Computed values

- brookite (titania), (001) plane strained biaxially by -1.5%: r2SCAN hole mass (harmonic mean over directions) 1.455 m_e, energy relative to the unstrained cell 5.396 meV/atom, mean in-plane stress, positive in tension -5.074 GPa; vs observed: unstrained TiO2 (anatase, I41/amd): hole mass 0.8 m_e (298 K)
- dicalcium plumbide (space group Pnma, No. 62): LDA (remark: doubtful: it relaxed to a cell whose proportions differ from the given one's by over 8%) volume 29.5 Å³/atom
- AuAlTi₂O₆ (space group P4/mmm, No. 123), at a pressure of 9 GPa: r2SCAN (remark: doubtful: the average over energy may be far from the value at the Fermi level itself, and can even change the other way) density of states within about 0.2 eV of the Fermi level 0.168 states/eV per atom
- K₃ClBr₂ (space group P3̄m1, No. 164): HSE06 density 2.453 g/cm³, mean distance to the nearest neighbour 3.263 Å, lattice constant a 4.635 Å, lattice constant c 11.37 Å, mean distance from the K site to its 6 nearest neighbours 3.280 Å
- Pd₆NiAl₂ (space group Fmmm, No. 69): r2SCAN lattice constant a 4.024 Å, lattice constant b 10.34 Å, lattice constant c 12.14 Å, density 9.874 g/cm³, mean distance to the nearest neighbour 2.537 Å
- SrNiS₃ (space group P6₃/mmc, No. 194): AM05 volume 19.3 Å³/atom
- LaLi₅ (space group F4̄3m, No. 216): HSE06 shear modulus (Hill average) 8.62 GPa, Young's modulus (Hill average) 22.24 GPa, elastic constant C11 28.64 GPa, elastic constant C12 12.18 GPa, elastic constant C44 8.89 GPa, Poisson's ratio (Hill average) 0.290
- Ag₂HgSnSSe₃ (space group Cm, No. 8): PET-OMAD-S (machine-learned potential) energy of formation -0.21 eV/atom